Simulation summary

We ran hybrid DFT (HSE06) on ScGa4N5 (space group I4/m) and found that its ΔH$_f$ is -0.46 eV per atom.
When SrMnIrAs$_2$ (space group F222, no. 22) is calculated with DFT (PBEsol), the ΔH$_f$ is -0.60 eV per atom.
When MnPd$_2$ (space group Immm, no. 71) is calculated with DFT (PBEsol) (remark: not the ground state), the ΔH$_f$ is -0.11 eV per atom.
When ZrTi$_2$Te$_6$ (space group P-31m, no. 162) is calculated with rVV10, the ΔH$_f$ is -0.70 eV per atom.
When In$_3$AlPNSb$_2$ (space group Pm, no. 6) is calculated with DFT (r2SCAN), the ΔH$_f$ is -0.20 eV per atom.
We ran WC on ReSTe (space group F-43m, no. 216) and found that its ΔH$_f$ is -0.41 eV per atom.
We ran MS-PBEl on Ag$_4$CaSb$_2$ (space group R-3m, no. 166) and found that its ΔH$_f$ is -0.31 eV per atom.
We ran DFT (r2SCAN) on LaInSe$_2$ (space group P2$_1$/m, no. 11) and found that its ΔH$_f$ is -1.59 eV per atom.